Task: estimate the r2SCAN result for TiNbMo (Fmm2).
Answer: mean Bader effective charge QB of Ti 0.81 e, mean Bader effective charge QB of Nb -0.09 e and mean Bader effective charge QB of Mo -0.72 e

Q: What does r2SCAN give for orthorhombic Mg₃ZrRh₃ (Cmmm)?
A: The absorption cross section per unit volume of a small sphere in water from 400 to 700 nm is 17 μm²/μm³ and the absorption cross section per unit volume of a small sphere in water from 700 to 1350 nm is 6.3 μm²/μm³.

Task: estimate the r2SCAN+rVV10 result for monoclinic C₈H₂₂I₆N₂Sn₂ (C2/c).
Answer: density of states effective mass for electrons 3.2 m₀, electron effective density of states (Nc) at 300 K 1.4e+20 per cm³, E_CB2 − E_CB1 0.27 eV, effective mass of a hole (m*h) 3.0 m₀, density-of-states mass md* for holes 6.6 m₀ and effective DOS Nv (T = 300 K) 4.3e+20 per cm³

Q: What does r2SCAN give for KRhHF6 (P1)?
A: The ΔHf is -2.05 eV/atom.

Q: What does r2SCAN+U+rVV10 give for cubic Fr₂NaVCl₆ (Fm-3m)?
A: The Js is 0.084 T.

Q: What does r2SCAN give for triclinic Ca₂AgZnF₈ (P-1)?
A: The ΔHf is -3.05 eV/atom.

Q: What does r2SCAN give for rhombohedral La₂PtAl₆Ge₄ (R-3m)?
A: The interband imaginary permittivity ε″ at 3 eV is 16 and the interband imaginary permittivity ε″ at 5 eV is 11.

Task: estimate the r2SCAN result for orthorhombic InGeF₅ (Immm).
Answer: electric field gradient Vzz at In 1.61 ×10²¹ V/m², η of the EFG at In 0.79, magnitude of e²qQ/h at the In site 30.0 MHz, highest NQR transition frequency for In 4.74 MHz, electric field gradient Vzz at Ge -9.05 ×10²¹ V/m² and η of the EFG at Ge 0.52

Q: What does r2SCAN give for orthorhombic PbC₄N₆ (Pnma)?
A: The density of states effective mass for electrons is 8.6 m₀, the electron effective density of states (Nc) at 300 K is 6.4e+20 per cm³, the E_CB2 − E_CB1 is 0.00 eV, the effective mass of a hole (m*h) is 1.7 m₀, the density-of-states mass md* for holes is 5.2 m₀ and the effective DOS Nv (T = 300 K) is 3e+20 per cm³.

Q: What does r2SCAN give for hexagonal La₂Au₆Ge₃ (P-62m)?
A: The DOS at EF is 0.43 per eV per atom.

Task: estimate the r2SCAN+rVV10 result for monoclinic C₁₂H₁₄CuO₇P₂ (C2/c).
Answer: pressure coefficient of the band gap dE_g/dP -32.6 meV/GPa, calculated V(dE_g/dV) 0.55 eV, calculated change in the smallest direct energy gap per unit volumetric strain 0.45 eV and bulk modulus −V(∂P/∂V) 17.0 GPa

Task: estimate the r2SCAN result for Ca4Al6O12S (I-43m).
Answer: volume 16.0 Å3/atom